DFT results

reaction IrCp(CO)2(g) + 29/4 O2(g) → Ir(s) + 7 CO2(g) + 5/2 H2O(g) by RPBE//rev-vdW-DF2 (remark: this method missed its lab check, putting depositions too far uphill) -> ΔE_rxn (electronic) -30.80 eV, free energy change of the reaction at 200 °C, 1 bar of each gas -31.03 eV, free energy change of the reaction at 300 °C, 1 bar of each gas -31.13 eV, free energy change of the reaction at 400 °C, 1 bar of each gas -31.23 eV
amorphous SiO2, one triplet O2 molecule, at one cell's bottleneck, in a ring of 8 Si and 8 O atoms, centred 2.06 Å from the nearest atom of the undisturbed glass, closest contact O to O 2.56 Å by r2SCAN+rVV10 (remark: not checked against measurements; a learned potential made the glass; the search can miss sites where the gas takes an electron or reacts) -> energy barrier for permeation from the gas phase to the highest saddle point on the most favourable path through the glass 0.61 eV, percolation barrier for diffusion through the glass, measured from the deepest site 0.94 eV, permeation-barrier zero-point correction ΔE_ZPE 0.05 eV
wz-GaN with a cation-site Yb concentration of 16.7%, zero pressure, single Ga40Yb8N48 SQS realization, uniform (no nucleation or domain walls) switching through the layered hexagonal structure by r2SCAN+rVV10 (remark: not checked against measurements) -> polarization reversal barrier 353.0 meV per formula unit, relative energy of the reversed state (initial state = 0, dopants not redistributed) 1.9 meV per formula unit, ferroelectric polarization Ps along c, half of the total reversal 2P_s 122.3 μC cm⁻²
gas-phase reaction Mg(OtBu)2 → Mg(OtBu) + OtBu by ωB97M-V//PBE0-D3(BJ) (remark: not checked against measurements) -> bond dissociation enthalpy at 298 K 401.9 kJ/mol, Gibbs free energy change of the reaction at 298 K and 1 bar 353 kJ/mol, Gibbs free energy change of the reaction at 500 K and 1 bar 316 kJ/mol, Gibbs free energy change of the reaction at 700 K and 1 bar 280 kJ/mol
fifth transition state in the aqueous cleavage of the Si-N bond of Si(NHSiH3)3-NH2 (a cluster model of silicon nitride) by water (helped by H3PO4), 3 further explicit waters, etchant at 1 mol/L, associative path; at this point: Si-O breaks by B3LYP-D4/C-PCM -> Si–N(leaving group) distance 1.979 Å, imaginary frequency magnitude 40 1/cm
gaseous InMe(vinyl), name: methyl(vinyl)indium by ωB97M-V without VV10//ωB97X-D3(BJ) -> net dipole moment 0.08 D
reaction 5/16 Mo3Si(s) + SiHCl3(g) → 3/16 Mo5Si3(s) + 3/4 SiCl4(g) + 1/2 H2(g) by optB88-vdW//rev-vdW-DF2 (remark: not checked against measurements) -> ΔE_rxn (electronic) -0.14 eV, free energy change of the reaction at 200 °C, 1 bar of each gas -0.21 eV, free energy change of the reaction at 300 °C, 1 bar of each gas -0.22 eV, free energy change of the reaction at 400 °C, 1 bar of each gas -0.23 eV
adjacent V_W–H_ad pair in a free-standing 2H-WSe2 monolayer by dielectric-dependent range-separated hybrid r2SCAN (remark: such values missed their lab check) -> (+/0) donor level above the valence band 0.50 eV, (+/0) donor level below the conduction band 2.08 eV, (+1/0) transition level referenced to vacuum -5.27 eV, (0/-) acceptor level above the valence band 1.40 eV, (0/-) acceptor level below the conduction band 1.18 eV, (0/-1) transition level referenced to vacuum -4.37 eV
wurtzite GaN (P63mc), La on Ga's site, in the growth that favours it most, with chemical potentials relative to the elements of -2.21 eV for La and -0.27 eV for Ga by r2SCAN with HSE06 band edges (remark: not converged with the cell's size; not checked against measurements) -> energy of formation for net charge +1 with the electron chemical potential at the VBM 2.13 eV, energy of formation for net charge 0 with the electron chemical potential at the VBM 2.48 eV, defect formation energy with EF halfway between the VBM and CBM 2.48 eV
cleavage of free BClBr2⁺ into BBr2 and Cl with the charge retained on the Cl fragment by ωB97M-V//ωB97X-D3(BJ) (remark: not checked against measurements) -> E_diss at 0 K 7.68 eV
reaction CoH(PF3)4(g) + SiCl4(g) + 3/2 H2(g) → CoSi(s) + 4 PF3(g) + 4 HCl(g) by optB88-vdW//rev-vdW-DF2 (remark: this method missed its lab check, putting depositions too far uphill) -> ΔE_rxn (electronic) 4.15 eV, free energy change of the reaction at 200 °C, 1 bar of each gas 0.46 eV, free energy change of the reaction at 300 °C, 1 bar of each gas -0.25 eV, free energy change of the reaction at 400 °C, 1 bar of each gas -0.95 eV
wurtzite GaN co-doped with Mg (16.7% of cation sites) and Si (16.7% of cation sites), stress-free, Ga32Mg8Si8N48 SQS supercell, one configuration, monodomain by HSE06 (remark: not checked against measurements) -> second-order elastic constant C11 346 GPa, second-order elastic constant C12 128 GPa, second-order elastic constant C13 98 GPa, second-order elastic constant C33 358 GPa, second-order elastic constant C44 98 GPa